We ran r²SCAN on ScNi6P4 (P-6m2) and found that its occupation n_3d per Sc atom is 2.1, its occupied Sc 3d band center relative to the Fermi level is -3.26 eV, its occupation n_3d per Ni atom is 8.8, its occupied Ni 3d band center relative to the Fermi level is -2.79 eV, its occupation n_3p per P atom is 3.8 and its occupied P 3p band center relative to the Fermi level is -5.58 eV.
We ran r²SCAN on tetragonal Sc₂FeAuC (P4/mmm) and found that its occupation n_2p per C atom is 3.6 and its occupied C 2p band center relative to the Fermi level is -3.36 eV.
We ran r²SCAN on Cu4AgSb (F-43m) and found that its occupation n_3d per Cu atom is 9.8, its occupied Cu 3d band center relative to the Fermi level is -2.91 eV, its occupation n_4d per Ag atom is 9.9, its occupied Ag 4d band center relative to the Fermi level is -5.01 eV, its occupation n_5s per Sb atom is 1.8 and its occupied Sb 5s band center relative to the Fermi level is -9.51 eV.
When orthorhombic LaPd₆Cu₆ (Immm) is calculated with r²SCAN, the occupation n_3d per Cu atom is 9.8 and the occupied Cu 3d band center relative to the Fermi level is -2.67 eV.
We ran r²SCAN on tetragonal ordered Au₃In₀.₅Ga₀.₅ (P4/mmm) and found that its occupation n_4s per Ga atom is 1.5, its occupied Ga 4s band center relative to the Fermi level is -6.48 eV, its occupation n_4p per Ga atom is 2.4 and its occupied Ga 4p band center relative to the Fermi level is -4.26 eV.
When trigonal ZnVAsO₆ (P3̄1c) is calculated with r²SCAN, the occupation n_4p per As atom is 1.1, the arsenic 4p band centre (filled states only, valence band top at zero) is -5.53 eV, the occupation n_2p per O atom is 4.9 and the oxygen 2p band centre (filled states only, valence band top at zero) is -2.72 eV.
When monoclinic KPbCuBr₅ (C2/c) is calculated with r2SCAN+U+rVV10, the occupation n_3p per K atom is 6.0, the potassium 3p band centre (filled states only, valence band top at zero) is -12.60 eV, the occupation n_6s per Pb atom is 1.9, the lead 6s band centre (filled states only, valence band top at zero) is -6.58 eV, the occupation n_6p per Pb atom is 1.4 and the occupation n_3d per Cu atom is 9.5.
We ran r2SCAN+rVV10 on triclinic CeInSiS₄ (P1̄) and found that its occupation n_3p per Si atom is 2.2, its occupation n_3p per S atom is 4.6 and its sulfur 3p band centre (filled states only, valence band top at zero) is -3.33 eV.
When monoclinic MgHg(SeO₄)₂ (C2/m) is calculated with r²SCAN, the occupation n_5d per Hg atom is 9.9, the mercury 5d band centre (filled states only, valence band top at zero) is -4.49 eV, the occupation n_4p per Se atom is 1.4, the selenium 4p band centre (filled states only, valence band top at zero) is -5.53 eV, the occupation n_2p per O atom is 5.0 and the oxygen 2p band centre (filled states only, valence band top at zero) is -2.49 eV.
We ran r²SCAN on hexagonal K₂Ni₁₂As₇ (P6̄) and found that its occupation n_4p per As atom is 3.9 and its occupied As 4p band center relative to the Fermi level is -4.62 eV.
We ran r²SCAN on orthorhombic Ti₃Ta (Cmcm) and found that its occupation n_3d per Ti atom is 2.9, its occupied Ti 3d band center relative to the Fermi level is -1.37 eV, its occupation n_5d per Ta atom is 4.2 and its occupied Ta 5d band center relative to the Fermi level is -1.88 eV.
We ran r2SCAN+rVV10 on Y6Rh2Te3S (C2/m) and found that its occupation n_5p per Te atom is 4.6, its occupied Te 5p band center relative to the Fermi level is -3.64 eV, its occupation n_3p per S atom is 4.7 and its occupied S 3p band center relative to the Fermi level is -4.86 eV.
We ran r²SCAN on monoclinic PdAu₂Zn₆ (C2/m) and found that its occupation n_4d per Pd atom is 9.6, its occupied Pd 4d band center relative to the Fermi level is -3.63 eV, its occupation n_5d per Au atom is 9.8, its occupied Au 5d band center relative to the Fermi level is -5.31 eV, its occupation n_3d per Zn atom is 10 and its occupied Zn 3d band center relative to the Fermi level is -7.88 eV.
We ran r²SCAN on tetragonal TiVPt₂ (P4/mmm) and found that its occupation n_3d per Ti atom is 2.9, its occupied Ti 3d band center relative to the Fermi level is -2.42 eV, its occupation n_3d per V atom is 3.8, its occupied V 3d band center relative to the Fermi level is -1.91 eV, its occupation n_5d per Pt atom is 8.9 and its occupied Pt 5d band center relative to the Fermi level is -4.28 eV.
We ran r2SCAN+rVV10 on tetragonal Rb₂PtCl₄F₂ (I4/mmm) and found that its occupation n_2p per F atom is 5.6 and its fluorine 2p band centre (filled states only, valence band top at zero) is -2.91 eV.
We ran r²SCAN on cubic Tb₄FeGa₁₂ (Im3̄m) and found that its occupation n_4p per Ga atom is 2.0 and its occupied Ga 4p band center relative to the Fermi level is -3.36 eV.
When trigonal Fr₃IBr₂ (P3̄m1) is calculated with r2SCAN+rVV10, the occupation n_5p per I atom is 5.7, the iodine 5p band centre (filled states only, valence band top at zero) is -0.18 eV, the occupation n_4p per Br atom is 5.8 and the bromine 4p band centre (filled states only, valence band top at zero) is -0.73 eV.
When Pd14GaGe (Amm2) is calculated with r²SCAN, the occupation n_4s per Ge atom is 1.4, the occupied Ge 4s band center relative to the Fermi level is -9.29 eV, the occupation n_4p per Ge atom is 2.5 and the occupied Ge 4p band center relative to the Fermi level is -4.53 eV.
We ran r2SCAN+rVV10 on monoclinic K₃Ac₂BiSe₆ (C2/m) and found that its occupation n_3p per K atom is 6.0, its potassium 3p band centre (filled states only, valence band top at zero) is -12.76 eV, its occupation n_6s per Bi atom is 2.0, its bismuth 6s band centre (filled states only, valence band top at zero) is -9.44 eV, its occupation n_6p per Bi atom is 2.2 and its occupation n_6d per Ac atom is 1.8.
We ran r2SCAN+U+rVV10 on trigonal Rb₃CdMn₂Cl₉ (P3̄m1) and found that its occupation n_3p per Cl atom is 5.7 and its chlorine 3p band centre (filled states only, valence band top at zero) is -1.89 eV.
We ran r2SCAN+U on triclinic KMoF₄ (P1̄) and found that its occupation n_3p per K atom is 6.0, its potassium 3p band centre (filled states only, valence band top at zero) is -12.12 eV, its occupation n_4d per Mo atom is 3.8, its molybdenum 4d band centre (filled states only, valence band top at zero) is -2.70 eV, its occupation n_2p per F atom is 5.6 and its fluorine 2p band centre (filled states only, valence band top at zero) is -4.43 eV.
We ran r²SCAN on Cs2SnAs2O6 (P-3m1) and found that its occupation n_5p per Cs atom is 5.9, its cesium 5p band centre (filled states only, valence band top at zero) is -7.53 eV, its occupation n_5s per Sn atom is 0.7, its tin 5s band centre (filled states only, valence band top at zero) is -7.04 eV, its occupation n_5p per Sn atom is 0.9 and its tin 5p band centre (filled states only, valence band top at zero) is -4.59 eV.
When ZrAuGaAl (Pmmm) is calculated with r²SCAN, the occupation n_4p per Ga atom is 2.3, the occupied Ga 4p band center relative to the Fermi level is -3.45 eV, the occupation n_3p per Al atom is 2.1 and the occupied Al 3p band center relative to the Fermi level is -3.72 eV.
We ran r²SCAN on orthorhombic Au₂CuGa (Amm2) and found that its occupation n_4p per Ga atom is 2.5 and its occupied Ga 4p band center relative to the Fermi level is -4.55 eV.